Relaxed structures from a DFT study of a Si dangling bond (backed by two Si and one O) near the interface of SiO2 on Si(001) (model 3)

They can include metastable forms and reference structures, such as a clean host or a free molecule. Learned potentials proposed many of the starting structures, and made any amorphous part.

A reaction's end (H6O69Si133, charge -1, net moment 1 μB), relaxed in HSE06:
208
Lattice="10.8886 0 0 0 10.8886 0 0.5359 0.1607 30.0152" pbc="T T T"
O 2.823 8.184 0.188
O 8.32 2.703 0.289
Si 4.414 4.115 0.67
Si 1.671 7.094 0.654
Si 3.94 9.305 0.674
Si 1.303 1.279 0.757
Si 7.253 1.561 0.819
Si 7.472 7.38 0.831
Si 9.158 9.104 0.795
Si 9.435 3.768 0.882
Si 2.837 5.412 1.891
Si 2.832 0.018 2.013
Si 8.335 5.514 2.02
Si 0.102 8.201 2.011
Si 5.587 8.208 1.987
Si 5.678 2.769 2.092
Si 8.305 10.843 2.138
Si 0.05 2.605 2.21
Si 4.231 6.763 3.305
Si 4.229 1.382 3.363
Si 1.499 4.079 3.352
Si 6.986 4.163 3.439
Si 9.726 6.787 3.42
Si 1.461 9.558 3.391
Si 6.847 9.565 3.449
Si 9.634 1.263 3.559
Si 2.861 2.735 4.718
Si 2.86 8.148 4.665
Si 8.286 8.165 4.712
Si 5.535 0.042 4.792
Si 8.295 2.737 4.783
Si 0.176 5.425 4.762
Si 5.563 5.469 4.754
Si 0.148 10.841 4.846
Si 1.508 1.374 6.114
Si 6.919 1.393 6.132
Si 4.212 4.092 6.098
Si 9.687 4.071 6.118
Si 1.53 6.809 6.088
Si 6.937 6.825 6.106
Si 4.178 9.516 6.085
Si 9.631 9.49 6.133
Si 8.305 5.439 7.431
Si 0.134 8.138 7.438
Si 5.562 8.187 7.444
Si 2.842 10.881 7.447
Si 0.141 2.713 7.472
Si 5.565 2.748 7.461
Si 2.868 5.453 7.457
Si 8.287 10.896 7.456
Si 4.202 1.372 8.783
Si 9.651 1.359 8.83
Si 1.508 4.079 8.809
Si 6.948 4.093 8.809
Si 4.221 6.82 8.825
Si 9.67 6.781 8.794
Si 1.472 9.519 8.797
Si 6.912 9.551 8.812
Si 11.026 5.422 10.143
Si 8.289 8.15 10.1
Si 5.545 10.932 10.143
Si 2.873 2.724 10.153
Si 8.287 2.729 10.177
Si 5.598 5.453 10.157
Si 2.837 8.183 10.159
Si 11.014 10.871 10.16
Si 1.515 1.349 11.492
Si 6.874 1.398 11.532
Si 4.246 4.085 11.513
Si 9.673 4.087 11.524
Si 1.499 6.771 11.502
Si 6.962 6.815 11.51
Si 9.621 9.491 11.472
Si 4.183 9.589 11.501
Si 11.056 2.706 12.823
Si 10.955 8.089 12.803
Si 5.573 8.221 12.779
Si 8.213 10.836 12.779
Si 2.91 5.447 12.859
Si 8.317 5.452 12.886
Si 2.845 10.923 12.919
Si 5.555 2.773 12.959
Si 9.6 1.31 14.031
Si 1.426 9.438 14.101
Si 1.56 4.051 14.185
Si 4.277 6.892 14.171
Si 6.876 9.521 14.22
Si 6.962 4.162 14.308
Si 9.653 6.792 14.295
Si 4.192 1.409 14.351
Si 10.869 10.746 15.353
Si 8.372 2.672 15.479
Si 11.099 5.39 15.536
Si 2.812 8.173 15.486
Si 5.756 5.758 15.619
Si 8.237 8.18 15.608
Si 5.576 10.9 15.639
Si 3.03 2.971 15.721
O 1.034 0.85 16.123
Si 10.098 3.653 16.723
Si 4.204 4.627 16.825
Si 1.781 6.557 16.845
Si 7.261 1.154 16.879
Si 4.005 9.625 16.858
Si 9.377 9.748 16.854
Si 0.801 2.018 17.214
O 2.317 2.607 17.21
Si 6.896 7.124 17.236
O 3.002 5.606 17.388
O 8.336 10.907 17.394
H 3.099 10.554 17.587
O 5.005 4.01 18.106
H 9.684 4.048 18.082
O 6.747 2.006 18.178
O 1.051 7.196 18.155
O 9.976 8.988 18.184
Si 5.367 8.533 18.366
O 11.177 1.285 18.564
Si 6.296 3.405 18.846
O 7.538 4.454 18.897
O 9.542 6.442 18.938
Si 10.603 7.677 18.905
Si 7.969 6.019 19.114
O 5.976 9.81 19.231
O 4.765 7.52 19.526
Si 10.903 1.252 20.144
O 5.821 3.113 20.349
O 11.041 8.132 20.397
O 9.318 1.183 20.523
O 4.66 0.779 20.747
O 0.65 2.596 20.74
O 7.718 6.303 20.714
Si 5.646 10.392 20.707
O 0.683 10.774 20.721
O 3.246 2.942 21.026
Si 4.569 7.664 21.129
Si 4.714 2.329 21.212
O 1.596 4.95 21.447
Si 10.924 9.429 21.35
O 7.031 10.879 21.357
O 3.052 7.244 21.489
O 4.912 9.2 21.533
Si 8.587 0.231 21.621
Si 1.785 3.332 21.605
O 9.344 9.692 21.605
O 5.537 6.699 21.981
Si 7.024 6.106 22.168
Si 2.34 6.072 22.341
O 6.969 4.552 22.637
O 5.224 2.505 22.741
O 0.771 9.158 22.753
O 8.742 0.902 23.074
O 1.553 2.811 23.111
O 3.48 5.255 23.146
O 1.353 6.712 23.439
O 7.75 6.937 23.358
Si 6.201 3.48 23.587
H 1.988 3.238 23.853
Si 0.67 8.082 23.948
O 10.033 7.758 24.279
O 7.217 2.546 24.421
Si 8.095 1.192 24.515
O 5.326 4.309 24.667
Si 3.928 5.103 24.678
Si 8.596 7.216 24.711
O 7.182 10.806 24.966
O 2.741 4.216 25.345
O 1.379 8.667 25.255
O 4.088 6.551 25.352
O 9.327 1.448 25.526
O 8.75 5.825 25.539
O 7.946 8.364 25.66
O 5.438 8.821 25.771
H 2.857 10.603 25.916
Si 6.882 9.552 25.958
O 0.768 2.683 26.193
Si 4.546 7.643 26.457
Si 2.146 9.437 26.45
Si 10.16 2.23 26.661
Si 2.042 3.563 26.651
O 9.363 3.609 26.993
Si 8.987 5.191 27.013
O 3.228 8.368 27.056
O 3.142 2.62 27.354
O 5.323 4.136 27.446
O 6.929 10.173 27.459
O 1.633 4.764 27.634
O 5.393 6.816 27.57
O 1.079 9.943 27.555
O 10.203 6.017 27.719
O 5.378 1.432 27.787
O 7.614 5.373 27.835
O 10.344 1.168 27.874
Si 4.587 2.815 28.049
Si 6.035 5.434 28.133
Si 6.158 0.218 28.541
Si 0.583 5.515 28.606
Si 11.031 10.762 28.594
O 9.939 9.746 29.231
O 1.389 6.703 29.339
O 5.109 10.176 29.346
H 7.724 7.291 29.413
O 7.217 0.919 29.525
O 4.42 3.128 29.624
O 10.895 4.443 29.652
O 5.788 5.342 29.733
H 2.399 2.396 29.816
O 0.995 0.364 29.863

A reaction's end (H6O69Si133, charge -1, net moment 1 μB), relaxed in HSE06:
208
Lattice="10.8886 0 0 0 10.8886 0 0.5359 0.1607 30.0152" pbc="T T T"
O 2.814 8.198 0.214
O 8.323 2.691 0.295
Si 1.472 1.376 0.373
Si 4.396 4.133 0.668
Si 1.67 7.103 0.669
Si 3.891 9.359 0.714
Si 7.239 1.548 0.837
Si 9.241 3.931 0.792
Si 7.408 7.457 0.815
Si 9.148 9.114 0.778
H 10.114 3.39 1.931
Si 2.85 5.426 1.908
Si 2.739 0.104 1.986
Si 8.223 5.606 2.024
Si 0.089 8.21 2.005
Si 5.553 8.26 2.007
Si 5.653 2.763 2.084
Si 8.329 10.847 2.139
Si 0.465 2.28 2.281
Si 4.243 6.772 3.317
Si 4.221 1.355 3.354
Si 1.569 4.05 3.378
Si 6.967 4.153 3.43
Si 9.731 6.777 3.401
Si 1.472 9.564 3.378
Si 9.693 1.247 3.543
Si 6.871 9.569 3.457
Si 8.334 2.74 4.739
Si 0.182 5.397 4.733
Si 2.861 8.147 4.658
Si 8.3 8.153 4.71
Si 5.549 0.04 4.785
Si 2.915 2.719 4.751
Si 5.568 5.466 4.762
Si 0.164 10.813 4.86
Si 1.525 1.36 6.115
Si 6.951 1.394 6.102
Si 4.242 4.086 6.124
Si 9.699 4.063 6.108
Si 1.536 6.79 6.068
Si 6.953 6.817 6.105
Si 4.19 9.509 6.076
Si 9.643 9.47 6.142
Si 8.322 5.429 7.428
Si 0.152 8.115 7.436
Si 5.572 8.179 7.438
Si 2.86 10.871 7.448
Si 8.298 10.892 7.446
Si 0.155 2.702 7.465
Si 5.607 2.737 7.461
Si 2.874 5.447 7.455
Si 9.664 1.35 8.823
Si 4.224 1.366 8.775
Si 1.517 4.07 8.805
Si 6.973 4.086 8.815
Si 4.23 6.815 8.82
Si 9.684 6.769 8.795
Si 1.487 9.506 8.792
Si 6.921 9.546 8.803
Si 2.888 2.716 10.146
Si 11.038 5.412 10.147
Si 8.299 8.144 10.094
Si 5.558 10.924 10.143
Si 8.306 2.719 10.182
Si 5.609 5.446 10.153
Si 2.85 8.175 10.162
Si 11.028 10.862 10.154
Si 1.53 1.341 11.488
Si 6.887 1.39 11.532
Si 4.257 4.078 11.51
Si 9.688 4.077 11.53
Si 1.511 6.762 11.503
Si 6.972 6.808 11.507
Si 9.633 9.484 11.467
Si 4.196 9.582 11.502
Si 11.072 2.695 12.826
Si 10.965 8.082 12.802
Si 5.585 8.212 12.781
Si 8.225 10.827 12.779
Si 2.923 5.439 12.86
Si 8.328 5.445 12.887
Si 2.856 10.917 12.919
Si 5.567 2.767 12.959
Si 9.61 1.302 14.03
Si 1.435 9.432 14.101
Si 1.572 4.044 14.187
Si 4.287 6.884 14.173
Si 6.887 9.513 14.222
Si 6.971 4.155 14.309
Si 9.662 6.786 14.296
Si 4.202 1.404 14.352
Si 10.878 10.74 15.354
Si 8.382 2.665 15.479
Si 11.11 5.384 15.536
Si 2.82 8.166 15.487
Si 5.765 5.75 15.622
Si 8.246 8.172 15.612
Si 5.586 10.894 15.639
Si 3.038 2.964 15.726
O 1.04 0.85 16.119
Si 10.106 3.649 16.723
Si 4.212 4.62 16.829
Si 1.789 6.551 16.849
Si 7.271 1.149 16.88
Si 4.012 9.62 16.855
Si 9.387 9.742 16.855
Si 0.807 2.014 17.215
O 2.325 2.599 17.215
Si 6.904 7.117 17.241
O 3.011 5.601 17.39
O 8.345 10.902 17.394
H 3.106 10.55 17.583
O 5.015 4.006 18.108
H 9.691 4.047 18.08
O 6.756 2.002 18.178
O 1.054 7.186 18.159
O 9.983 8.98 18.184
Si 5.372 8.527 18.364
O 11.173 1.276 18.558
Si 6.305 3.399 18.849
O 7.548 4.449 18.902
Si 10.608 7.671 18.91
O 9.546 6.438 18.95
Si 7.974 6.013 19.126
O 5.979 9.806 19.224
O 4.767 7.517 19.524
Si 10.9 1.252 20.14
O 5.827 3.107 20.351
O 11.045 8.134 20.399
O 9.316 1.188 20.523
O 4.655 0.778 20.731
O 0.65 2.6 20.723
O 7.719 6.291 20.726
Si 5.643 10.393 20.698
O 0.681 10.777 20.72
O 3.244 2.942 21.007
Si 4.566 7.668 21.127
Si 4.709 2.326 21.204
Si 10.92 9.432 21.35
O 7.026 10.882 21.349
O 1.6 4.954 21.418
O 3.047 7.251 21.481
O 4.908 9.204 21.525
Si 8.581 0.234 21.619
Si 1.785 3.337 21.587
O 9.339 9.696 21.598
O 5.534 6.707 21.982
Si 7.016 6.105 22.179
Si 2.33 6.075 22.324
O 5.207 2.498 22.736
O 6.945 4.553 22.651
O 0.762 9.165 22.755
O 8.726 0.901 23.073
O 1.549 2.823 23.095
O 3.465 5.265 23.14
O 1.319 6.705 23.405
O 7.744 6.933 23.37
Si 6.174 3.474 23.592
H 1.959 3.269 23.84
Si 0.661 8.078 23.939
O 10.023 7.773 24.287
O 7.192 2.541 24.422
Si 8.077 1.192 24.513
O 5.287 4.292 24.67
Si 3.901 5.108 24.676
Si 8.59 7.223 24.721
O 7.172 10.803 24.971
O 1.4 8.635 25.239
O 2.692 4.25 25.338
O 4.082 6.553 25.352
O 9.309 1.458 25.518
O 8.756 5.831 25.549
O 7.935 8.366 25.673
O 5.428 8.819 25.774
H 2.849 10.59 25.912
Si 6.869 9.554 25.969
O 0.755 2.677 26.182
Si 2.139 9.421 26.443
Si 4.539 7.64 26.461
Si 2.028 3.557 26.642
Si 10.15 2.223 26.658
O 9.363 3.608 27.005
Si 8.988 5.191 27.019
O 3.222 8.361 27.065
O 3.154 2.618 27.299
O 5.33 4.132 27.455
O 1.042 9.918 27.52
O 6.902 10.18 27.467
O 5.393 6.811 27.568
O 1.618 4.73 27.66
O 10.205 6.009 27.737
O 5.37 1.448 27.832
O 7.62 5.374 27.848
O 10.327 1.153 27.86
Si 4.56 2.825 28.06
Si 6.036 5.432 28.138
Si 6.141 0.219 28.564
Si 0.59 5.514 28.619
Si 11.014 10.741 28.578
O 9.911 9.725 29.205
O 1.406 6.693 29.347
H 7.674 7.32 29.406
O 5.098 10.182 29.375
O 7.223 0.903 29.541
O 4.343 3.188 29.617
O 10.879 4.466 29.695
O 5.8 5.345 29.741
O 0.972 0.322 29.852
